Calculated properties

1. rhombohedral CdIn4Sb4Se [R3m]: r²SCAN+rVV10 net moment 0.0 μB per atom
2. tetragonal Co8Zn [I4/mmm]: r²SCAN shear modulus 90 GPa, Young's modulus 234 GPa
3. Fe2CoSn [F-43m]: r²SCAN largest atomic moment 2.95 μB, magnetisation 1.39 T, size of the spin polarisation at Fermi level 62 %, lead of parallel spins over the best other order 82 meV per magnetic atom
4. tetragonal KZnAsO4 [I-4]: r²SCAN bulk modulus 49 GPa
5. NbRh [P4/mmm], (110) surface: r²SCAN surface energy 2.6 J/m²
6. tetragonal Co4Pt3 [I4/mmm]: r²SCAN net moment 1.3 μB per atom
7. monoclinic CoO2 [C2/m]: r²SCAN+U+rVV10 (remark: not an altermagnet) spin polarisation of a current along its best direction 0.00 %, largest altermagnetic splitting 0.00 eV, mean altermagnetic splitting 0.000 eV
8. tetragonal Sc2SiSe [I41/amd]: HSE06 calculated band gap 0.0 eV
9. monoclinic NaHoCl4 [P2/c]: r²SCAN+rVV10 bulk modulus 25 GPa
10. Y2CoAl4Ge2 [I4/mmm]: r²SCAN energy of formation -0.7 eV per atom
11. Th4NiGe8 [Pmm2]: PBEsol+DMFT at 600 K with a fixed double counting magnetic ions' share of the states at the poorer edge of the gap by DMFT, taken as 0 if there is no gap or a wide band sets it 0.00 %
12. Hg4Se3S [Pmn21]: r²SCAN+rVV10 energy of formation -0.2 eV per atom